Calculated properties

compound	case	functional	remark	ionization potential (IP) [eV]
ZrPtS4	sheet, +1% uniaxial strain in its plane, at right angles to a shortest lattice vector	PBE	-	6.15
manganese iodide	ultrathin sheet	r²SCAN	not the ground state	5.98
BiSbSeTe₂	ultrathin sheet, +2% in-plane biaxial strain	WC	-	4.56
gold(I) bromide	ultrathin sheet	HSE06	-	6.22
Mg₂Br₃Cl	ultrathin sheet	r²SCAN	-	7.06
tin disulfide	ultrathin sheet, uniaxial Δa/a_0 = +1.6%, with a the shortest lattice vector	PBE	-	6.84
germanium monosulfide	ultrathin sheet, in the unit cell of GeSe	PBEsol	-	5.11
zirconium disulfide	ultrathin sheet, +1% in-plane biaxial strain	PBE0@PBE	-	7.34
Ge₂SSe	ultrathin sheet, -1.2% in-plane biaxial strain	LDA	-	4.28
Mn₂PAsS₆	ultrathin sheet	LDA	doubtful	5.15
BiSb₃Se₃Te₃	ultrathin sheet, +1.2% in-plane biaxial strain	PBEsol	doubtful	5.06
WSe2	sheet	r²SCAN	-	5.31
GeSSe	ultrathin sheet	PBE	doubtful	6.29
VReSe₄ (vanadium rhenium selenide)	ultrathin sheet	LDA	-	5.36
HfSeTe	sheet, +2.4% biaxial strain in its plane	HSE03	doubtful	5.23
MoWS4	sheet	PBE	-	5.84
GeInSbTe₄	ultrathin sheet, in the unit cell of GeBiSbTe₄	r²SCAN	doubtful	5.55
gallium telluride	ultrathin sheet	HSE06@PBE	-	5.39
W2Mo2S5Se3	sheet, +3.6% uniaxial strain in its plane, at right angles to a shortest lattice vector, other dimensions held	r²SCAN	doubtful	5.41
Pt₄SeS₇	ultrathin sheet	PBE	doubtful	6.32
PbSnO2	sheet, +4% biaxial strain in its plane	WC	doubtful	5.43
GeAs₂STe₃	ultrathin sheet, in the unit cell of GeSb₂STe₃	RPBE	doubtful	5.08
aluminum monosulfide	ultrathin sheet	PBEsol	-	6.21
Bi₂Sb₂SeTe₅	ultrathin sheet, uniaxial Δa/a_0 = +0.75%, with a the shortest lattice vector	HSE06+D3(BJ)	-	5.40
GaAsP2	sheet, +0.75% uniaxial strain along a shortest lattice vector	r²SCAN	doubtful	5.91
MoSeTe	ultrathin sheet	PBEsol	doubtful	4.26
molybdenum diselenide	ultrathin sheet, in the unit cell of MoS₂	HSE06	-	5.57
SnGeSe₄	ultrathin sheet	PBEsol	-	5.74
BiSbS3	sheet, +1.6% biaxial strain in its plane	HSE06@PBE	doubtful	6.44
vanadium(V) oxide	ultrathin sheet	PBE	-	8.77
Mo₃S₄Te₂	ultrathin sheet	PBE0@PBE	doubtful	5.44
germanium selenide	ultrathin sheet	r²SCAN	-	4.32